First-principles data

Calculations on Al$_{0.75}$Sc$_{0.25}$N (wurtzite), Mg content 8.33% and Hf content 8.33% of cation sites (0 GPa, Al$_{28}$Sc$_{12}$Hf$_{4}$Mg$_{4}$N$_{48}$ quasirandom supercell, single configuration) with DFT-PBEsol (remark: the same calculation in r2SCAN+rVV10 missed its lab check) yield an ε$_{∞}$,⊥ of 5.49 and an electronic contribution-only relative permittivity ε$_{∞}$,33, 3 ∥ c of 5.87.
Calculations on bcc Mo with interstitial C at its asymmetric 48.9° Σ51 grain boundary (1 -4 0)/(-10 -2 7) (rank 2 among 123 sites, lowest MLIP energy first, solute density 0.81 nm⁻²) with r2SCAN + Landauer transport (remark: this method missed its lab check on pure metals' clean boundaries) yield a change in specific resistance relative to the clean grain boundary of -0.033 fΩ m², a RA product of 0.986 fΩ m², a 1 − T̄ for electrons incident from the (1 -4 0) grain (T̄ = mean transmission probability) of 55.6 %, a 1 − T̄ for electrons incident from the (-10 -2 7) grain (T̄ = mean transmission probability) of 53.4 % and a G/A (Landauer) of 0.5522 ×10¹⁵ S/m².
Calculations on the reaction N-H* + MoO2Cl2 → N-MoO2Cl* + HCl at a full inhibitor layer of trichloro(propyl)silane (bound by Si(nPr)Cl3 + H* → SiC3H7Cl2* + HCl; 2.6 per nm²) on amorphous Si$_{3}$N$_{4}$ with 4.3×10¹⁴ cm⁻² NH$_{2}$ and 4.3×10¹⁴ cm⁻² NH (1.16 nm² supercell) with optB88-vdW//r2SCAN+rVV10 (remark: not checked against measurements; its edge-sharing tetrahedra may be unusually reactive; one patch of a glass that a learned potential made; the slab has a lower form) yield a reaction energy between isolated reactants and isolated products of 0.55 eV.
Calculations on atomic Cl on the Al-terminated θ-CuAl2(001) surface (1.4 Cl/nm², most stable site) with BEEF-vdW on rescaled rev-vdW-DF2 geometries (remark: the same calculation in rev-vdW-DF2 missed its lab check on pure metals) yield an adsorption energy (Cl taken from gaseous HCl minus ½ H2, negative if exothermic) of -1.56 eV.
With HSE06 on r2SCAN geometries, we obtain for an O atom (bonded to 3 Ga; 3.13 Å from the defect) at an O vacancy (charge 0; the missing O was bonded to 3 Ga; nearest metals Ga at 1.5 Å, Ga at 1.6 Å, Ga at 2.5 Å, Ga at 3.3 Å and Ga at 3.3 Å) in amorphous Ga2O3 (remark: such values missed their lab check; a learned potential made the glass) a ¹⁷O quadrupole coupling C_Q (eQV_zz/h) of 5.24 MHz.
With ωB97M-V//ωB97X-D3(BJ), we obtain for the gas-phase dissociation CF3CF2CHF2 → n-C3F7 + H (parent molecule: 1,1,1,2,2,3,3-heptafluoropropane) (remark: not checked against measurements) a bond dissociation energy D_0 of 4.33 eV.
With rev-vdW-DF2, we obtain for Se-substitutional As in freestanding ML 1T-PtSe$_{2}$ (remark: not checked against measurements) a neutral formation energy referenced to solid As and solid Se of 0.96 eV.
Calculations on the transition state for diffusion of O into the Rh(111) surface (the most weakly bound atom of an adsorbed layer of 5.3 O atoms/nm² (3 per cell), with the others left on the surface, between its most stable site on the surface and that up to 2.15 Å deep) with rev-vdW-DF2 yield an O z-coordinate relative to the top atoms of the clean slab (positive towards vacuum) of 0.03 Å, a minimum O–Rh interatomic distance of 1.86 Å, a d(O–O) to the nearest other atom of the adlayer of 3.79 Å and a Bader charge on O of -0.84 e.
With r2SCAN+rVV10, we obtain for CHF$_{3}$ on clean C54-TiSi$_{2}$(001) (molecular adsorption, coverage 0.64 nm⁻²) (remark: not checked against measurements; the thin slab distorts; the surface is metastable, as it has a lower form) an adsorption energy, negative when adsorption is favourable of -0.50 eV.
Calculations on bis(ethylcyclopentadienyl)ruthenium adsorbed on a full inhibitor layer of tris(dimethylamino)(methyl)silane (bound by SiMe(NMe2)3 + H* → SiC5H15N2* + C2H7N; 1.4 per nm²), less one molecule per cell, on amorphous SiO$_{2}$ with 4.1 OH/nm² (1.45 nm² supercell) with transition-state theory on rev-vdW-DF2//r2SCAN+rVV10 (remark: not checked against measurements; one patch of a glass that a learned potential made; the slab has a lower form; with estimated vibrations) yield an Arrhenius E$_{a}$ for molecular desorption at 250 °C of 0.95 eV, a decadic logarithm of the molecular desorption rate constant in s⁻¹ at 150 °C of 6.9, a decadic logarithm of the molecular desorption rate constant in s⁻¹ at 250 °C of 9.1 and a decadic logarithm of the molecular desorption rate constant in s⁻¹ at 350 °C of 10.5.
With HSE06 ΔSCF, we obtain for an O atom (bonded to 2 Si at 1.60 to 1.67 Å with an angle of 139°; 3.3 Å from the defect's centre; 0.8 Å into the amorphous SiO2 from the Si/SiO2 interface at the channel's lower face) at a Si dangling bond (backed by three Si) (charge -1; 0.3 Å into the Si from the Si/SiO2 interface at the channel's lower face) in a stack of Al$_{2}$O$_{3}$/SiO$_{2}$/Si(001) (remark: atoms' shifts narrowly missed their lab check; one small model of the interface) an O 1s BE shift vs. the mean BE inside defect-free a-SiO$_{2}$ on the channel's top surface of -1.60 eV.
With RPBE on rescaled r2SCAN geometries, we obtain for one additional O atom incorporated in an amorphous Ru$_{70}$Ta$_{30}$ matrix (mean across simulation boxes, uncorrected for zero-point motion) (remark: not checked against measurements; a most stable site has a host atom moved to another place, and a lower one may have been missed; for H in metallic glasses such barriers are mostly above the measured ones; a learned potential made the glass) an activation energy for diffusion Q$_{d}$ of 1.78 eV.
Calculations on tetrakis(dimethylamido)hafnium adsorbed on a full inhibitor layer of benzenethiol (bound by PhSH → C6H5* + S* + ½ H2; 2.0 per nm²) on bare W(110) (1.48 nm² cell) with transition-state theory on rev-vdW-DF2//r2SCAN+rVV10 (remark: not checked against measurements; with estimated vibrations) yield an Arrhenius E$_{a}$ for molecular desorption at 250 °C of 0.75 eV, a decadic logarithm of the molecular desorption rate constant in s⁻¹ at 150 °C of 10.2, a decadic logarithm of the molecular desorption rate constant in s⁻¹ at 250 °C of 11.9 and a decadic logarithm of the molecular desorption rate constant in s⁻¹ at 350 °C of 13.1.
Calculations on the Ga–Nb pair (neutral atoms, isolated) (different orbitals for different spins, lowest state found) with scalar-relativistic r2SCAN yield a mean-square total spin ⟨S²⟩ at a distance of 2.2 Å of 12.01 and a mean-square total spin ⟨S²⟩ at a distance of 2.4 Å of 12.01.
With DFT (r2SCAN), we obtain for Ge$_{N}$ in hexagonal GaN (μ$_{tot}$(q = +3) = 2 μB, μ$_{tot}$(q = +2) = 3 μB) (remark: one charge is never the lowest (negative U); the same atoms are lower as another defect; the spin is unsure; a lower electronic state was found; one vibration describes it poorly; one charge would lose its carrier to a band; such values missed their lab check) an effective vibrational quantum ħΩ at charge +3 along the generalized coordinate Q between charge states +3 and +2 of 26 meV, a Huang–Rhys factor on the q = +2 potential energy surface, starting from the q = +3 structure of 78, an effective vibrational quantum ħΩ at charge +2 along the generalized coordinate Q between charge states +3 and +2 of 29 meV and a spectral width of the emission at T = 0 K (e⁻ capture, initial q = +3) of 0.36 eV.
Calculations on the gas-phase dissociation BCl2(AsH3) → BCl(AsH3) + Cl with CCSD(T)//ωB97X-D3(BJ) (remark: not checked against measurements; a ligand is only loosely held, with no true bond) yield a bond dissociation energy D_0 of 3.65 eV.
With PBE0-D3(BJ), we obtain for the gas-phase reaction HfCl3(acac) → HfCl3 + acac (acac: acetylacetonato) (remark: not checked against measurements) an enthalpy of bond dissociation at 298 K of 519.2 kJ/mol and a ΔS$_{rxn}$ at 298 K and 1 bar of 204 J/(mol K).
Calculations on 3C-SiC (F-43m) with P on 1.56% of the C sites (7.6×10²⁰ cm⁻³) (periodic array of neutral dopants, at the undoped r2SCAN lattice, no spin-orbit coupling) with TASK on r2SCAN geometries (remark: not checked against measurements) yield a height of the Fermi level above the conduction band bottom in the undoped crystal with the same free-electron density and a uniform neutralising background of 0.451 eV.
With r2SCAN-D4//ωB97X-D3(BJ), we obtain for the gas-phase dissociation SiF(NH2)3 → Si(NH2)3 + F (remark: not checked against measurements) a bond dissociation energy D_0 of 6.86 eV.
Calculations on O at an interstitial site in amorphous In-Ga-Zn oxide (In:Ga:Zn = 1:3:2 at. ratio) (at a site where it rests at charge 0 as a peroxide ion, with O bonded to Ga at 1.88 Å, Zn at 2.08 Å, and O bonded to Ga at 1.84 Å) with DFT (r2SCAN) (remark: a learned potential made the glass; not checked against measurements, and a related check on crystals missed; one site in one model) yield a (0/2-) thermodynamic transition level above the valence band edge of 0.52 eV.
Calculations on the gas-phase dissociative electron attachment e⁻ + RuCpH(CO) → RuCpH⁻ + CO with PBE0-D3(BJ)//ωB97X-D3(BJ) (remark: not checked against measurements; a ground state's spin is unsure) yield a thermochemical threshold E$_{th}$(0 K) of 1.76 eV.
With ωB97M-V//r2SCAN+rVV10, we obtain for the reaction H* + H* → H2(g) (recombinative desorption) at the two atoms of one dimer (Si-H and Si-H) on strained Si(001)-2x1:H (−3.0% in-plane, negative for compression) (2.22 nm² surface cell) (remark: r2SCAN+rVV10 missed its lab check on barriers) an E$_{a}$ of 2.92 eV and a reverse reaction barrier relative to the adsorbed product state of 0.68 eV.
Calculations on zirconium vacancy hopping in hexagonal B2 Zr1 (P6/mmm, #191) (native-atom diffusion, not impurity diffusion) with DFT (r2SCAN) (remark: not checked against measurements; activation energies built on it missed their lab check) yield an E$_{m}$ in the (001) plane of 6.10 eV and an upper bound on the 3D migration barrier of 8.30 eV.
With DFT (r2SCAN), we obtain for Pd$_{Ge}$ in diamond-cubic Ge a d$_{min}$(Pd–Ge), q = 0 of 2.36 Å, a displacement of Pd from the lattice site in charge state 0 of 0.21 Å, a d$_{min}$(Pd–Ge), q = -1 of 2.36 Å, a displacement of Pd from the lattice site in charge state -1 of 0.13 Å, a d$_{min}$(Pd–Ge), q = -2 of 2.35 Å and a displacement of Pd from the lattice site in charge state -2 of 0.02 Å.